Calculated properties

When Al₂V₃O₈ [No. 96] is calculated with r2SCAN, the magnetization M is 0.00 μ_B/atom.
We ran r2SCAN on Li₄SrO [No. 47] and found that its magnetization M is 0.00 μ_B/atom.
When PbAc₂Sc₂S₇ [No. 36] is calculated with r2SCAN+rVV10, the magnetization M is 0.00 μ_B/atom.
When BaIrO₃ [No. 15] is calculated with r2SCAN, the magnetization M is 0.20 μ_B/atom. Measurements on BaIrO3 (9R, C2/m) find a saturation moment per atom of 0.006 μB (single crystal, weak ferromagnetism, approximate, below Tc).
When Sc₄TaC₄Br [No. 166] is calculated with r2SCAN, the magnetization M is 0.00 μ_B/atom.
When RbAgMgSnO₄ [No. 14] is calculated with r2SCAN, the magnetization M is 0.00 μ_B/atom.
When MgSb₆ [No. 12] is calculated with r2SCAN+rVV10, the magnetization M is 0.00 μ_B/atom.
When TaAlC₂ [No. 194] is calculated with r2SCAN, the magnetization M is 0.00 μ_B/atom.
When Sc₂Hf₃CN₄ [No. 139] is calculated with r2SCAN, the magnetization M is 0.00 μ_B/atom.
When Ba₄Sb₂S [No. 122] is calculated with r2SCAN+rVV10, the magnetization M is 0.00 μ_B/atom.
When HfZr₂TaC₂N₂ [No. 65] is calculated with r2SCAN, the magnetization M is 0.00 μ_B/atom.
When Fe(NO₃)₂ [No. 14] is calculated with r2SCAN+U+rVV10, the magnetization M is 0.00 μ_B/atom.
We ran r2SCAN+rVV10 on Li₂MgGa₄Se₈ [No. 81] and found that its magnetization M is 0.00 μ_B/atom.
We ran r2SCAN on MgSi₂B₁₂ [No. 55] and found that its magnetization M is 0.00 μ_B/atom.
When TlReTcO₈ [No. 2] is calculated with r2SCAN+rVV10, the magnetization M is 0.00 μ_B/atom.
We ran r2SCAN+rVV10 on ZnIn₂S₄ [No. 91] and found that its magnetization M is 0.00 μ_B/atom.
We ran r2SCAN+rVV10 on Cs2PdTe2 [C2/m] and found that its magnetization M is 0.00 μ_B/atom.
When Li17MnN6 [Pmmm] is calculated with r2SCAN, the magnetization M is 0.00 μ_B/atom.
When LiSn₂As₃ [No. 36] is calculated with r2SCAN, the magnetization M is 0.00 μ_B/atom.
When Cd₂Zn₂PSeSBr [No. 4] is calculated with r2SCAN, the magnetization M is 0.00 μ_B/atom.
We ran r2SCAN on Mg₂ZrSn₂Se₈ [No. 19] and found that its magnetization M is 0.00 μ_B/atom.
We ran r2SCAN on LaNi₃Al₂ [No. 129] (remark: the magnetic order is undecided) and found that its magnetization M is 0.05 μ_B/atom.
We ran r2SCAN on Hf₄CN [No. 166] and found that its magnetization M is 0.00 μ_B/atom.
When Al₇Si₁₆BC₁₆N₈ [No. 156] is calculated with HSE06, the magnetization M is 0.00 μ_B/atom.